single W atom on freestanding 1T-PtS2 monolayer with two S vacancies at nearest sites on opposite faces was studied in r2SCAN+rVV10 (remark: this method missed its lab check; the empty opening is metastable; a lower state that displaces an atom of the sheet isn't counted), where its binding energy (at its deepest site, against the free atom, positive if bound) equals 6.47 eV and its energy relative to bulk W (at its deepest site) equals 1.89 eV.